Computed values

CaSn(CO3)2 [No. 4] | r²SCAN | volume: 13 Å³ per atom
Ni2TeS [No. 160] | r2SCAN+rVV10 | volume: 16 Å³ per atom